Task: estimate the r2SCAN+rVV10 result for P-3m1 Ho2O2Se (0001) on a P-3m1 Mg3Sb2 (0001) substrate.
Answer: work of separation (WoS) 1.16 J m⁻², shortest interatomic distance across the interface 1.97 Å and interface dipole potential -0.70 eV